Formula & Case & Theory & Remark & log10(P in mol/m/s/Pa) for the given cell, dilute-gas regime, 25 °C \\
\hline
low-density non-crystalline SiO$_2$ & one NH3 molecule, at one cell's bottleneck, in a ring of 9 Si and 9 O atoms, centred 2.8 Å from the nearest atom of the undisturbed glass, closest contact H to O 2.33 Å & transition-state theory on r2SCAN+rVV10 & not checked against measurements; the glass is a bond-switching model; may hold only below about 10^2 Pa; one of the path's saddles is unconfirmed, so the barrier may be too low; a lower path may be missing; the top is approximate, as no saddle converged; uncertain by an order of magnitude or more; a real film may be far more permeable & -11.8 \\
hydrogenated a-C containing 36 atom % H (C$_{96}$H$_{54}$ supercell) & one HF molecule, at one cell's bottleneck, in a ring of 21 C atoms, centred 1.37 Å from the nearest atom of the undisturbed glass, closest contact H to H 1.56 Å & transition-state theory on r2SCAN+rVV10 & not checked against measurements; the glass is a bond-switching model; may hold only below about 10^2 Pa; uncertain by an order of magnitude or more; a real film may be far more permeable & -24.5 \\